Computed values

Formula & Method & Remark & Share of O atoms with coordination number 3 [%] & Share of O atoms with coordination number 4 [%] & Share of O atoms with coordination number 5 [%] \\
\hline
amorphous In-Ga-Zn oxide (In:Ga:Zn = 3:1:2) & r2SCAN & a learned potential made the glass & 36 & 64 & 0 \\